First-principles data

reaction Ru(C2H5)Cp(CO)2* → Ru(C2H5)Cp(CO)* + CO* on Ru(10-15) precovered with 8.9 O per nm², supercell area of 1.69 nm²
functional: r²SCAN+rVV10//rev-vdW-DF2
remark: the same calculation in rev-vdW-DF2 missed its lab check on clean surfaces' barriers; the layer has a lower arrangement that the search missed; the barrier may be too high, as the path starts above the reactants' lowest state; the layer rearranges into a higher form than its reference, and a lower one may exist; the search may have missed a lower arrangement of the layer
energy of the activated complex relative to the reactant in the gas phase: -1.27 eV

α-cristobalite SiO2(101) with 4.9 single silanols per nm², reaction OH* + EtOH → OEt* + H2O (surface group's replacement), 1.63 nm² cell
functional: r²SCAN+rVV10
vacuum-aligned highest occupied eigenvalue of the slab in the final state without any gas-phase product: -7.57 eV
post-reaction slab LUMO (vs. vacuum, any volatile product removed): -1.32 eV
change in slab dipole per cell along the outward normal from before to after the step, once any volatile product has left: 0.23 e Å

GaAl7N8 (Cm), Ce_Ga, ordered phase of the alloy
functional: r²SCAN
number of unpaired electrons in the +1 charge state: 0.0
number of unpaired electrons in the 0 charge state: 1
μ_Ce in the PAW sphere at defect charge state q = 0: 0.85 μ_B

diffusion of the pair of substitutional Cu and a vacancy on Ni sites in bulk MnP-type NiSi
functional: r²SCAN
remark: not checked against measurements
activation barrier for migration: 2.49 eV

monoclinic ZrO2 (P21/c), C on O's site, on the O site with 3 Zr neighbours at a mean 2.09 Å, net spin 1 μB at charge +5 and 0 μB at charge +4, in a metastable form at charge +5
functional: HISS
remark: it has rearranged away from the named sites; one charge is never the lowest (negative U); the host also self-traps holes; such values missed their lab check
vertical valence-band-to-defect transition energy, initial charge +5: 3.83 eV

Pt2Si (I4/mmm), suspended (001)-oriented film, 0.4 nm in thickness,, 3-atomic-layer slab, Si termination on both surfaces, 300 K, current ∥ [110]
functional: RPBE on rescaled r²SCAN geometries
remark: not checked against measurements
width-normalised ballistic conductance for a chemical potential shift of -0.2 eV: 1.35 G₀/nm
width-normalised ballistic conductance for a chemical potential shift of -0.1 eV: 1.44 G₀/nm
width-normalised ballistic conductance for a chemical potential shift of +0.1 eV: 1.58 G₀/nm
width-normalised ballistic conductance for a chemical potential shift of +0.2 eV: 1.63 G₀/nm

a-InZnO (In:Zn = 1:2), O atom (neighbours In at 2.14 Å (which has 5 O), In at 2.14 Å (6 O), In at 2.16 Å (6 O); 2.52 Å from the defect) at interstitial H (charge -1; as H on metal; nearest metals Zn at 1.6 Å, In at 2.2 Å, Zn at 2.4 Å, In at 3.1 Å and Zn at 3.1 Å)
functional: r²SCAN ΔSCF
remark: not checked against measurements; a learned potential made the glass; usually not the lowest form at this charge; without the cell's charged background, about 0.2 eV higher per unit of positive charge
EB(O 1s) − ⟨EB(O 1s, defect-free film)⟩: -0.70 eV

Ga dangling bond (backed by two As and one O) with Ge in place of the Ga near the interface of Al2O3 on cation-terminated In0.5Ga0.5As(001), within In0.5Ga0.5As at 0.3 Å from interface 2, formed by Al2O3 and the lower In0.5Ga0.5As(001) surface ending in a cation plane
functional: HSE
remark: one site in one model; the defect moves or rebonds away from this site; this method missed its lab check
isotropic Ge-73 hyperfine coupling constant of the atom with the largest spin density, charge state +1: -419.0 MHz

GaN (P63mc), decohesion at a (10-10) layer of phosphorus atoms substituting for nitrogen, WZ phase, P coverage of the plane 1.51 nm⁻² = 1 per 4 primitive surface cells, cell charge q = 0, interlayer distance at the cut 1.84 Å, both surfaces Ga–N terminated
functional: HSE06 on r²SCAN geometries
remark: not checked against measurements
change in relaxed work of separation per P atom (bulk-to-surface segregation energy, negative if embrittling): -2.17 eV
relative change in relaxed cleavage energy compared with the pristine crystal: -14.7 %
Griffith work of fracture after relaxation (both fracture surfaces together): 3.06 J/m2

tetragonal SrTiO3, Tc_Ti, net spin moment: 1 μB for charge +2, 2 μB for charge +1
functional: HSE
remark: depends on the cell's size; may include a distortion of the host itself; such values missed their lab check
Franck–Condon energy EFC in final charge state +2, from the ground-state geometry of initial charge state +1: 0.91 eV
mean number of phonons emitted (Huang–Rhys factor) on relaxing in charge state +2 from the charge +1 geometry: 18
effective phonon energy ħΩ in charge state +2, along the +2/+1 configuration coordinate: 40 meV
Franck–Condon energy EFC in final charge state +1, from the ground-state geometry of initial charge state +2: 0.93 eV
mean number of phonons emitted (Huang–Rhys factor) on relaxing in charge state +1 from the charge +2 geometry: 19
effective phonon energy ħΩ in charge state +1, along the +2/+1 configuration coordinate: 41 meV

a-InZnO (In:Zn = 1:5), O atom (neighbours Zn at 1.95 Å (which has 4 O), Zn at 1.96 Å (4 O), Zn at 2.15 Å (4 O), In at 2.18 Å (6 O); 2.9 Å from the defect) at an O vacancy holding one H (charge +1; as H on metal; the missing O was bonded to 2 In and 2 Zn; nearest metals Zn at 2.0 Å, Zn at 2.0 Å, In at 2.2 Å, In at 2.9 Å and Zn at 3.2 Å)
functional: HSE06 on r²SCAN geometries
remark: such values missed their lab check; a learned potential made the glass; the sign means little, as η is near 1
nuclear quadrupole coupling constant C_Q of ¹⁷O: 1.64 MHz
asymmetry parameter η of the electric field gradient tensor: 0.77

HCOOH on amorphous HfO2 with fluorine at 6.7 per nm², coverage 0.84 per nm², reacted: split into CHO2 (on Hf) and H (on O), 1 O-H bond opened
functional: rev-vdW-DF2//r²SCAN+rVV10
remark: not checked against measurements; one small patch, and a learned potential made the glass; the surface is metastable, as it has a lower form; other products may be lower
energy change on reactive adsorption of the gas-phase molecule (negative if exothermic): -1.45 eV

O_i point defect near the interface of a-HfO2 on a-Al2O3, 3.1 Å from interface 1 in a-HfO2, coordinated by 2 Hf and 1 O in the +2 charge state and by 3 Hf in the -2 charge state
functional: HSE
remark: one site in one model; a metastable level; includes a wider rearrangement of the stack; the defect moves or rebonds away from this site; not converged with the cell's size; this method missed its lab check; includes rebonding
total mass-weighted displacement, 0/-1: 7.1 amu^½ Å

gallium-doped ZrO2, antipolar orthorhombic phase (Pbca), 6.25% of cation sites doped, 1.56% of oxygen sites vacant as compensation, film constrained in plane to the (001) net of the polar phase, biaxially strained by +2%, own lowest-energy orientation, alloy modeled by one Zr30Ga2O63 SQS
functional: r²SCAN+rVV10
volume per cation: 34.15 Å³
σin-plane, mean (+ tensile, − compressive): 7.1 GPa

reaction Si2Cl6* → SiCl2SiCl3* + Cl* on Ni-terminated δ-Ni2Si(100) (axes b < a < c) precovered with 3.8 Cl per nm², supercell area of 1.05 nm²
functional: rev-vdW-DF2
remark: this method missed its lab check on clean surfaces' barriers; the layer rearranges into a higher form than its reference, and a lower one may exist; DFT didn't follow the whole path; the clean surface's value is doubtful
ΔETS relative to the clean surface (gas-phase reference for both): 0.16 eV

Si(100)-(2×1)-H phase with all dimers doubly occupied as H–Si–Si–H, band of the skeletal bend at N bonded to two C and Mo (mixed with the skeletal bend at Mo bonded to three N and Si; Mo-N stretch of N bonded to two C and Mo; one mode per cell) at the reacting site after the step Si-H* + Mo(NtBu)2(NMe2)2 → Si-Mo(NtBu)2(NMe2)* + HNMe2, 1.2 nm² surface cell
functional: r²SCAN+rVV10
remark: not checked against measurements; the product may have lower forms; less sure, as it couples to atoms that were held
infrared band strength per cell for out-of-plane polarisation: 0.0 km/mol